First-principles data

HSE06 on r²SCAN geometries run on Ge (Fd-3m), interstitial Ag at the Lomer edge dislocation, Burgers vector 1/2⟨110⟩, line along ⟨110⟩, glide plane (001), core structure: 5/7 ring, one defect per 16.1 Å of line (remark: not checked against measurements; an electronic state is unsure; the crystal between the cell's cores is strongly sheared) finished: equilibrium charge state q at the dislocation core for E_F = E_VBM + 12% of E_g = 1 e, thermodynamically stable defect charge state in bulk, E_F at 12% of the band gap above the VBM = 1 e